| Compound | Symmetry | Case | Theory | Remark | Result |
|---|---|---|---|---|---|
| SrCaLaFe3O9 | P3m1 | - | vdW-DF-C09 | doubtful: it includes the strain energy of another functional's geometry | energy of mixing from Sr2LaFe3O9 and Ca2LaFe3O9 in the P-3m1 structure 0.990 meV/atom |
| Ba₄PbSn₃O₁₂ | Im3̄m | neutral vacant Sn site (Va_Sn), relative to the pure elements, supercell of 40 atoms | PET-MAD-S 1.6 (machine-learned potential) | - | formation energy 11.60 eV |